Computed values

Q: What does LDA give for an antiparallel bilayer of GaSe-type AlS on HfS2 midway between AbC AccA and AbC BaaB stacking (sites labeled bottom to top, uppercase for anions and lowercase for cations, strained to the same lattice parameter) (remark: not checked against measurements)?
A: The energy relative to AbC AccA stacking is 20.85 meV per unit cell, the vdW gap d_vdW (atomic plane to atomic plane) is 3.072 Å and the out-of-plane potential difference (top minus bottom, in vacuum) is 85.8 mV.

Task: estimate the HSE06-D3(BJ) on r2SCAN+rVV10 geometries result for an antiparallel bilayer of GaSe-type AlSe on HfSe2 in AbC CbbC stacking (sites labeled bottom to top, uppercase for anions and lowercase for cations, strained to the same lattice parameter) (remark: not checked against measurements; sensitive to the layer spacing, which this method didn't relax).
Answer: energy relative to AbC AccA stacking 110.23 meV per unit cell

Task: estimate the HSE06-D3(BJ) on r2SCAN+rVV10 geometries result for a bilayer of GaSe-type GaInS2 (S-Ga-In-S from the bottom) on HfSe2 in AbC BaaB stacking (sites labeled bottom to top, uppercase for anions and lowercase for cations, strained to the same lattice parameter) (remark: not checked against measurements; sensitive to the layer spacing, which this method didn't relax).
Answer: energy relative to AbC AccA stacking 12.71 meV per unit cell